Simulation summary

1. Rb2MgHF3, (100) surface slab, about 10 Å thick ({100} on the underlying tetragonal axes), with Tl for the outermost Rb: SOGGA CBM depth below vacuum 2.68 eV
2. AgBr, (110) film, about 14 Å thick, with Rb for the outermost Ag: revTPSS CBM depth below vacuum 0.86 eV
3. Ta2W2O11 in R-3m, No. 166, 2D sheet, 2 layers: HSE06+D3(BJ) CBM depth below vacuum 5.75 eV
4. potassium hexafluoroarsenate(V) in C2/m, No. 12, (001) facet, 16.8 Å film: DFT-r2SCAN CBM depth below vacuum 3.54 eV
5. Be2Pr2GeO7(100) in P-421m, No. 113, 3.8 Å film: DFT-r2SCAN (remark: not the ground state) CBM depth below vacuum 2.85 eV
6. Y2ScN3 in Immm, (010) surface, 9.5 Å film: DFT-PBEsol CBM depth below vacuum 3.16 eV
7. UPAs(100) in P4/nmm, No. 129, 3.8 Å film: DFT-PBEsol CBM depth below vacuum 4.98 eV
8. magnesium metagermanate in P21/m, No. 11, 2D sheet, 1 layer: r2SCAN+D3(BJ) CBM depth below vacuum 3.80 eV